Computed values

wurtzite AlN [P63mc], Pt on Al's site, charge -1, spin 1, about Cs symmetry, nucleus: N with 3 Al at 1.82 to 1.85 Å and 1 Pt at 2.17 Å, 2.17 Å from the atom with the most spin, mean of 2 alike by PBEsol on HSE06 geometries → ¹⁴N Fermi contact hyperfine constant 6.76 MHz, axial part b of the ¹⁴N hyperfine interaction (A∥ = a_iso + 2b) 3.85 MHz, ¹⁴N NQCC 2.21 MHz, Voronoi spin population of the atom 0.185 electrons
GaN, complex of substitutional lithium on the gallium site and an interstitial hydrogen atom (Li_{Ga}–H_{i}), charge 0, spin 1/2, about Cs symmetry, nucleus: N with 4 Ga at 1.94 to 1.96 Å, 3.0 Å from the atom with the most spin, mean of 2 alike by HSE06 → ¹⁴N Fermi contact hyperfine constant 3.74 MHz, axial part b of the ¹⁴N hyperfine interaction (A∥ = a_iso + 2b) 2.82 MHz, ¹⁴N NQCC 0.28 MHz, η_EFG 0.31, Voronoi spin population of the atom 0.050 electrons, PAW-sphere s spin population of the atom 0.002 electrons